Calculated properties

formula & symmetry & system & method & result & experiment \\
\hline
Ag$_3$Ir$_5$S$_9$ & P31m, trigonal & - & hybrid DFT (HSE06) & total magnetic moment per atom 0.0 μB/atom & - \\
molybdenum sulfide selenide & P$\bar{3}$m1, trigonal & - & r2SCAN+rVV10 & theoretical density 5.87 g/cm3; energy relative to the most stable decomposition products 16 meV atom⁻¹; cohesion energy 4.78 eV per atom & - \\
CoMn$_2$N$_3$ & Imm2, orthorhombic & - & r2SCAN, from the optical spectrum & conduction-electron plasma energy 3.06 eV & - \\
Co4Rh2O9 & P-3c1 & - & DFT (r2SCAN) & theoretical density 7.08 g/cm3; energy relative to the most stable decomposition products 55 meV atom⁻¹; cohesion energy 4.84 eV per atom & - \\
Ag$_2$HgSiTe$_4$ & Pc, monoclinic & - & DFT (r2SCAN) & κ$_L$ along the highest-κ direction at 300 K (r2SCAN, BTE) 0.48 W m⁻¹ K⁻¹ & - \\
Li$_2$TiO$_2$ & P6$_3$/mmc, hexagonal & - & hybrid DFT (HSE06) & hole Fermi surface complexity factor (HSE06) 1.0; HSE06 hole effective mass along the lightest direction 1.15 mₑ; largest eigenvalue of the HSE06 hole effective mass tensor 1.71 mₑ; HSE06 minimum direct VB1–VB2 splitting near the VBM 0.03 eV; assured hole Fermi surface complexity factor (HSE06) 0.9; assured hole density-of-states effective mass (HSE06) 1.27 mₑ & - \\
ZnGa2O4 & R-3 & - & DFT (r2SCAN) & bulk modulus K 134 GPa & ZnGa2O4 (spinel, Fd-3m): bulk modulus = 233 GPa \\
Fe$_3$Ni & P4/mmm, tetragonal & - & G0W0@PBEsol & G0W0/PBEsol hot-electron lifetime at 2 eV 2.9 fs; electron IMFP at 2 eV from PBEsol-based G0W0 1.0 nm; electron IMFP at 5 eV from PBEsol-based G0W0 1.1 nm; hole lifetime at 2 eV (G0W0 on PBEsol) 2.9 fs; hot-hole inelastic scattering length at 2 eV by G0W0 starting from PBEsol 0.5 nm; λ$_{maj}$/λ$_{min}$ for 2 eV electrons (G0W0/PBEsol) 22.9 & - \\
(110) AuAlTe$_2$ surface & I$\bar{4}$2d, tetragonal & - & r2SCAN+rVV10 & surface energy γ 0.3 J/m^2 & - \\
Ru2B & P63/mmc & (0001) surface & DFT (r2SCAN) & surface energy γ 2.6 J/m^2 & - \\
Mo4BP3 & P63/mmc & - & DFT (PBEsol) & bulk modulus K 242 GPa & - \\
RaGe$_2$Te$_5$ & Fd$\bar{3}$m, cubic & - & r2SCAN+rVV10 & theoretical band gap 0.8 eV & - \\